| formula | case | theory | remark | result |
|---|---|---|---|---|
| initially bare NiO(100), after replacing 5.8 O per nm² by 2 Cl each | 1.38 nm² cell | r2SCAN+rVV10 | a rebuilt layer, which a real surface needn't reach; from a provisional projection | initial mean ICOHP of intact Ni–O backbonds, surface Ni later bonded to 1 added Cl -1.73 eV; mean ICOHP of the intact Ni–O back bonds after modification, for surface Ni bonded to 1 added Cl -1.83 eV |
| amorphous 3:1:2 indium-gallium-zinc oxide | O atom (bonded to 3 In and 1 Zn; 3.67 Å from the defect) at interstitial H (charge +1; as a hydroxyl; nearest metals In at 2.4 Å, In at 2.6 Å, In at 2.8 Å, In at 2.9 Å and In at 3.4 Å) | DFT (r2SCAN) | such values missed their lab check; a learned potential made the glass | ¹⁷O C_Q 1.49 MHz; η (EFG) 0.77 |